Simulation summary

rev-vdW-DF2 predicts that the reaction Hf(NH3)Cl3* → Hf(NH3)Cl2* + Cl* on Hf/N-terminated HfN(100) (remark: this method puts whole depositions too far uphill) has an energy change of the surface reaction, each species adsorbed on its own of 0.07 eV.

DFT (LDA) gives wurtzite AlN doped with 8.33% Y on the cation sites ((0001) film at 0% biaxial strain, one quasi-random Al44Y4N48 cell, uniform polarization reversal through the layered hexagonal structure) (remark: not checked against measurements) a switching barrier E<sub>b</sub> of 374.9 meV per formula unit and a reaction energy of polarization switching, E<sub>final</sub> − E<sub>initial</sub>, without dopant rearrangement of 0.5 meV per formula unit.

r2SCAN+rVV10//rev-vdW-DF2 predicts that Si<sub>2</sub>H<sub>6</sub>* dissociation to 2 SiH<sub>3</sub>* on Mo(110) pre-covered with 7.1 F atoms/nm² (1.12 nm² cell) (remark: the same calculation in rev-vdW-DF2 missed its lab check on clean surfaces' barriers; the layer rearranges into a higher form than its reference, and a lower one may exist; no saddle, and the path may rise further) has an E<sub>max</sub>(proposed path) − E(gas-phase reactant) of -3.98 eV.

HSE06 on r2SCAN geometries gives β-Ga2O3 (C2/m) with Mn on 8.33% of the Ga sites (3.2×10²¹ cm⁻³) (periodic array of neutral dopants, site beside 6 O, at the undoped r2SCAN lattice, site symmetry m, no spin-orbit coupling) (remark: not checked against measurements; another form is close in energy, and other methods may prefer it) a shift of the valence band maximum on doping, referenced to the host atomic cores of 0.000 eV, a spectral weight retained by the valence band edge of 91 %, an atom-projected weight of Mn at the valence band edge E<sub>V</sub> of 0.8 %, an energy of the minority-spin valence band edge relative to the majority-spin edge of 0.048 eV, a ΔE<sub>CBM</sub> (doped minus undoped, host cores aligned) of 0.211 eV and a CBM spectral weight of 94 %.

rev-vdW-DF2 predicts that Ta(CH<sub>3</sub>O)<sub>5</sub> on N-terminated ε-TaN(10-11) (remark: some starts fell apart, so it may be short-lived) has a shortest Ta–N bond length between adsorbate and surface of 2.23 Å, a shortest bond from adsorbate Ta to surface Ta of 2.94 Å, a shortest O–Ta bond length between adsorbate and surface of 2.04 Å, a maximum Ta–O bond distance in the adsorbate of 2.22 Å and a maximum C–O bond distance in the adsorbate of 1.44 Å.

ωB97M-V//ωB97X-D3(BJ) predicts that the oxidative addition reaction Pt(CH<sub>2</sub>CHCH<sub>2</sub>)<sub>2</sub> + CH<sub>3</sub>CH<sub>2</sub>I → Pt(CH<sub>2</sub>CHCH<sub>2</sub>)<sub>2</sub>(C<sub>2</sub>H<sub>5</sub>)I in the gas phase (remark: this method missed its lab check on transition metals' reaction enthalpies) has a molar reaction enthalpy Δ<sub>r</sub>H at T = 298 K of -7.0 kJ/mol, a molar Gibbs energy change on reaction at 100 °C and a pressure of 1 bar of 60.2 kJ/mol, a molar Gibbs energy change on reaction at 200 °C and a pressure of 1 bar of 78.5 kJ/mol, a molar Gibbs energy change on reaction at 300 °C and a pressure of 1 bar of 96.7 kJ/mol and a molar Gibbs energy change on reaction at 400 °C and a pressure of 1 bar of 114.8 kJ/mol.

DFT (r2SCAN) predicts that RuO2 (space group P42/mnm) (rutile-type structure, in tension along [100], other stresses relaxed) (remark: run without spin, though a magnetic state lies lower at the highest stress) has a length of the most stretched Ru–O bond at 12.5% tensile strain of 1.982 Å and a length of the most stretched Ru–O bond at 15% tensile strain of 1.998 Å.

r2SCAN-D4//ωB97X-D3(BJ) predicts that Rh(Me-amd)(CO)<sub>2</sub> + SiH<sub>2</sub>Cl<sub>2</sub> → RhH(Me-amd)(SiHCl<sub>2</sub>)(CO)<sub>2</sub> (oxidative addition, gas phase) (Me-amd: N,N'-dimethylacetamidinate) (remark: the same calculation in ωB97M-V missed its lab check on transition metals' reaction enthalpies) has a molar reaction enthalpy Δ<sub>r</sub>H at T = 298 K of -36.1 kJ/mol.

r2SCAN with semicore states gives a Zn atom (bonded to 4 O at 1.90 to 2.17 Å) in amorphous In-Ga-Zn oxide (In:Ga:Zn = 2:1:2) (defect-free, quenched sample 7) (remark: such values missed their lab check; a learned potential made the glass) a zinc-67 quadrupolar coupling C_Q of 20.7 MHz.

DFT (r2SCAN) gives a N substitutional paired with a Si substitutional in C (space group Fd-3m, no. 227) (charge -1, Cs symmetry) an average distance between the defect N atom and 2 neighboring C atoms of 1.380 Å, a bond length r(Si–N) in the defect centre of 1.616 Å and a net μ<sub>spin</sub> of 0 μ_B.

LAK on r2SCAN geometries gives a Ga atom (with a share of the trapped electrons; neighbours O at 1.88, 1.89, 2.17 and 2.28 Å; nearest metal Zn at 2.30 Å; 2.79 Å from the defect) at an O vacancy holding one H (charge -1; as H on metal; the missing O was bonded to 3 Ga; nearest metals Ga at 1.5 Å, Ga at 2.0 Å, Zn at 2.7 Å, Ga at 2.8 Å and Zn at 3.4 Å) in amorphous gallium zinc oxide with an atomic Ga:Zn ratio of 2:1 (remark: such values missed their lab check; a learned potential made the glass; metals trap two of the electrons; the sign means little, as η is near 1) a C_Q (e²qQ/h) of ⁷¹Ga of 35.5 MHz and a quadrupolar asymmetry parameter η<sub>Q</sub> of 0.95.

PBEsol ΔSCF on r2SCAN+rVV10 geometries gives a Si atom (bonded to 3 C and Cl) of intact adsorbed SiMe3Cl on amorphous HfO<sub>2</sub> surface with F at an areal density of 6.7 atoms/nm² (coverage 0.84 per nm²) (remark: not checked against measurements; one small patch, and a learned potential made the glass; the surface is metastable, as it has a lower form) a core-level shift (CLS) of Si 2p3/2 relative to the Si atom with 3 C and one Cl as nearest neighbors in the free Me3SiCl molecule of 0.23 eV.

LAK on r2SCAN geometries predicts that an O atom (bonded to 2 In and 2 Zn; 3.03 Å from the defect) at an O vacancy (charge 0; the missing O was bonded to 2 In and 1 Zn; nearest metals Zn at 1.3 Å, In at 2.1 Å, In at 2.2 Å, Ga at 2.9 Å and Ga at 3.0 Å) in amorphous In-Ga-Zn oxide (In:Ga:Zn = 2:1:3) (remark: such values missed their lab check; a learned potential made the glass) has a NQCC C_Q for ¹⁷O of 3.49 MHz.

optB86b-vdW on r2SCAN geometries predicts that Zn migration by the vacancy mechanism in TiTaN2 (space group I41/amd) (an ordered alloy, on N's site, paired with a vacancy of N) (remark: not checked against measurements; activation energies built on it missed their lab check) has an energy barrier for migration parallel to [010] of 2.74 eV, an upper bound on the barrier to 3D long-range migration, E<sub>m</sub> of 2.77 eV and a highest saddle-point energy for solute jumps, relative to the most stable solute–vacancy pair of 1.74 eV.

HSE06 ΔSCF on r2SCAN geometries predicts that a substitutional C impurity at the O site paired with a substitutional Ga impurity at the Al site in alpha-Al<sub>2</sub>O<sub>3</sub> (space group R-3c, no. 167) (charge +2, atom: Al with 5 O at 1.78 to 2.02 Å and 1 C at 2.05 Å, 2.0 Å from the defect) (remark: such values missed their lab check, which had only other elements) has an Al 2p core-level shift (CLS) referenced to the ideal bulk crystal of 0.81 eV.

r2SCAN+rVV10 predicts that an isolated Ir adatom at an Sn-alloyed B-type step edge on Ir(111) (Sn in alternate edge sites) (remark: this method missed its lab check on barriers; the search for paths was incomplete; the adatom is metastable, as it's lower once it enters or rearranges the surface; a saddle lies slightly off the traced path; the added element's arrangement is assumed) has a push-out barrier for step descent, from the upper edge of 0.353 eV and an E<sub>ES</sub> (exchange), descent saddle relative to terrace saddle of 0.053 eV.

ωB97X-D3(BJ) gives the gas-phase formation of W(CH3CH2O)Br4 and HBr from WBr5 and CH3CH2OH by protonolysis a length of the newly formed W–O bond in the first product of 1.78 Å, a Mayer bond order of the new W-O bond in the first product of 1.33, a first product's Hirshfeld charge on tungsten of 0.49 e, a d(H–Br) of the new bond in the second product of 1.42 Å and a Mayer's bond order for the new hydrogen-bromine bond in the second-listed product of 0.99.

PBE0-D3(BJ)//ωB97X-D3(BJ) predicts that the gas-phase proton-transfer reaction Ti(CH<sub>3</sub>O)F<sub>3</sub> + CH<sub>3</sub>OH → Ti(CH<sub>3</sub>O)<sub>2</sub>F<sub>2</sub> + HF (remark: the same calculation in ωB97M-V missed its lab check on transition metals' reaction enthalpies) has a molar reaction enthalpy Δ<sub>r</sub>H at T = 298 K of 29.6 kJ/mol.

RPBE on r2SCAN geometries predicts that vacancy-assisted Si migration in NbAl<sub>3</sub> (space group I4/mmm, no. 139) (on Al's site, paired with a vacancy of Al) (remark: not checked against measurements; activation energies built on it missed their lab check) has an E<sub>m</sub> in the (001) plane of 1.07 eV, an upper bound on the barrier to 3D long-range migration, E<sub>m</sub> of 1.26 eV and a highest saddle-point energy for solute jumps, relative to the most stable solute–vacancy pair of 1.03 eV.

PBEsol on HSE06 geometries gives As on the Ga site paired with a missing Ga atom in cubic GaAs (charge 0, spin 1/2, about C1 symmetry, nucleus: Ga with 4 As at 2.43 to 2.52 Å, 2.43 Å from the atom with the most spin) (remark: probably depends on the cell's size; the isotropic part lacks core polarization) an isotropic hf interaction constant a of ⁶⁹Ga of -15.0 MHz and a dipolar hyperfine coupling T(⁶⁹Ga) (A∥ = A<sub>iso</sub> + 2T) of 3.76 MHz.

r2SCAN+rVV10//rev-vdW-DF2 predicts that the reaction MoCl5* → MoCl4* + Cl* on Si-terminated Mo3Si(110) precovered with 7.4 Cl per nm² (1.35 nm² cell) (remark: the same calculation in rev-vdW-DF2 missed its lab check on clean surfaces' barriers; the layer rearranges into a higher form than its reference, and a lower one may exist; it binds differently on the clean surface) has a transition-state destabilization relative to the clean surface, both energies referenced to the gas (positive = less stable) of 3.49 eV.

PBEsol ΔSCF on HSE06 geometries gives an O atom (bonded to 1 C at 1.44 Å and 1 Si at 1.62 Å with an angle of 122°; 2.6 Å from the defect's centre; 1.0 Å into the amorphous SiO2 from the interface) at a Si dangling bond (backed by three C) (charge 0; spin moment 1 μB; 0.4 Å into the 4H-SiC from the interface) in a stack of SiO<sub>2</sub>/4H-SiC(1-100) stack (remark: atoms' shifts narrowly missed their lab check; one small model of the interface) an initial-state contribution to the O 1s core-level shift relative to the mean line position inside defect-free amorphous SiO<sub>2</sub> of 0.33 eV and a total minus initial-state O 1s BE shift, both measured from the mean line inside the amorphous SiO<sub>2</sub> with the defect absent of -0.93 eV.

r2SCAN+rVV10 predicts that the etch step *Mg + *OH + HF(g) + NH3(g) → *Mg-F + H2O(g) + NH3(g) (HF turning OH into H2O, with NH3 as the proton's relay) on hydroxylated MgO(111), with 13.1 bridging OH per nm² (0.91 nm² cell) has a highest occupied level of the slab relative to the vacuum level before reaction of -3.81 eV and a LUMO level of the slab before the etch step (E<sub>vac</sub> = 0) of -0.59 eV.

ωB97M-V/C-PCM//B3LYP-D4 predicts that the aqueous oxidation of the In-P bond of In(OH)2(H2O)-PH2 (a cluster model of InP) by Br2 (3 further explicit waters, etchant at 1 mol/L, multistep oxidation) (remark: this method missed its lab check; includes the metal's uptake of water; the metal may hold too few waters) has a Gibbs free energy of the reactant complex relative to the separated reactants at 25 °C of -4.2 kJ/mol, a ΔG<sub>INT1</sub> vs. separate reactants (oxidant split, bond unbroken, no new ligand other than H2O on the metal, 25 °C) of -173.3 kJ/mol, a ΔG of INT2 relative to the separated reactants (bond intact, oxidant cleaved, no new non-water ligand on the metal, 25 °C) of -183.2 kJ/mol, a G<sub>rel</sub> of the 3rd TS (In-P bond-breaking step, T = 25 °C, zero at isolated reactants) of -169.8 kJ/mol and a relative Gibbs energy of the post-reaction complex (25 °C, separated reactants as zero) of -313.2 kJ/mol.

RPBE//r2SCAN+rVV10 gives the etch step *Zr + *NH2 + HCl(g) → *Zr-Cl + NH3(g) (HCl turning NH2 into NH3; once the site has reacted with 2 HCl) on bare ZrN(100) (1.36 nm² cell) (remark: not checked against measurements) an adsorption energy of the unreacted molecule (negative = exothermic) of -0.40 eV, an overall reaction energy, separated reactants to separated products of -1.00 eV and a ΔE from separated reactants to adsorbed products, prior to desorption of -1.96 eV.

r2SCAN on r2SCAN+rVV10 geometries predicts that 2H-MoTe2 (P63/mmc) with Os on 4.17% of the Mo sites (5.4×10²⁰ cm⁻³) (bulk layered crystal, periodic array of neutral dopants, at the undoped r2SCAN+rVV10 lattice, site symmetry mm2, no spin-orbit coupling) (remark: not checked against measurements) has a doping-induced shift of the lowest level of the split conduction band edge of -0.077 eV, a spectral weight carried by the lowest level arising from the conduction-band-edge splitting of 11 %, a change in energy on doping of the second-lowest level arising from the conduction band edge splitting of 0.012 eV, a Bloch spectral weight of the next-to-lowest level of the split CB edge of 63 %, a doping-induced shift of the third-lowest CBM sublevel of 0.177 eV and a spectral weight of the third-lowest component of the split conduction band edge of 15 %.

RPBE predicts that a dangling bond of O3≡Si• type near the Si(110)/SiO<sub>2</sub> interface (4.3 Å into the amorphous SiO2 from interface 2, total charge 0, reaction: Si• + H2O → Si-OH + H) (remark: one path at one site in one model; an end point may not be fully relaxed; not checked against measurements) has an E<sub>IS</sub> − E(DB⁰) − E(H<sub>2</sub>O, gas) of 0.58 eV.

hybrid DFT (HSE06) gives Be on Ga's site in beta-Ga2O3 (space group C2/m) (charge 0, spin 1/2, on the Ga site with 4 O at a mean 1.84 Å, about Cs symmetry, nucleus: Ga with 4 O at 1.83 to 1.87 Å, 3.36 Å from the atom with the most spin, mean of 2 alike) (remark: the isotropic part lacks core polarization) an isotropic hf interaction constant a of ⁶⁹Ga of -2.83 MHz and a dipolar hyperfine coupling T(⁶⁹Ga) (A∥ = A<sub>iso</sub> + 2T) of 0.42 MHz.

r2SCAN+rVV10 predicts that an MFM capacitor at V = 0 (film: Pca21 Hf<sub>0.5</sub>Zr<sub>0.5</sub>O<sub>2</sub> (001), both electrodes: Mo (110)) (8 cation planes thick, ordered alloy, bcc Mo strained to fit the film, abrupt single-domain model, polarization counted from cubic fluorite, polarized from bottom to top, with one added O atom in the top electrode, one per 79 Å², neutral cell, planes counted from the interface that the polarization points away from) (remark: not checked against measurements) has an out-of-plane polar displacement of cations relative to anions in cation layer 2 of 0.27 Å, an out-of-plane polar displacement of cations relative to anions in cation layer 3 of 0.28 Å, an out-of-plane polar displacement of cations relative to anions in cation layer 4 of 0.29 Å, an out-of-plane polar displacement of cations relative to anions in cation layer 5 of 0.29 Å, an out-of-plane polar displacement of cations relative to anions in cation layer 6 of 0.29 Å and an out-of-plane polar displacement of cations relative to anions in cation layer 7 of 0.29 Å.

r2SCAN+rVV10 predicts that the band of the bend of NH bonded to two Si (the 3rd highest in wavenumber of 3 such; one mode per cell) at the reacting site after the step N-H* + HfI4 → N-HfI3* + HI on β-Si<sub>3</sub>N<sub>4</sub>(0001) (NH<sub>2</sub>: 6.0 nm⁻², NH: 6.0 nm⁻²) (1.5 nm² cell) (remark: the product may have lower forms) has a fraction of the band's vibrational character from the assigned motion of 54 %.

a mean-field microkinetic model on rev-vdW-DF2 (worse than guessing on published processes) predicts that Ni thermal ALD process Ni(CH<sub>2</sub>CHCH<sub>2</sub>)<sub>2</sub>/O<sub>3</sub>/H<sub>2</sub> on Ni(111) (doses: 10 Pa for 2 s then 100 Pa for 10 s then 100 Pa for 10 s, with 5 s purges) (remark: this model missed its lab check; may miss an oxide, with no Hubbard U; the model has no sink for the precursor's carbon, so any that stays limits growth; no sign that the precursor is stable; the precursor may go on decomposing, so the real window may end far lower; the film may be impure; by-products leave only because the model's crowding weakens their binding) has an upper bound of the ALD temperature window, 50–400 °C scan of 250 °C.

DD-PBE0 on HSE06 geometries predicts that Ge on Zr's site next to a vacancy of O in monoclinic ZrO2 (space group P21/c) (charge +1, spin 1/2, on the O site with 3 Zr at a mean 2.09 Å, about C1 symmetry, nucleus: O with 1 Ge at 1.96 Å and 2 Zr at 2.09 to 2.11 Å, 1.96 Å from the atom with the most spin) (remark: this charge is never the stable one) has a ¹⁷O isotropic hyperfine coupling constant of -56.7 MHz, an anisotropic ¹⁷O hyperfine coupling constant b (A∥ = a + 2b) of -17.6 MHz, a ¹⁷O C<sub>Q</sub> of -2.88 MHz and a spin density integrated over the atom's Voronoi cell of 0.114 electrons.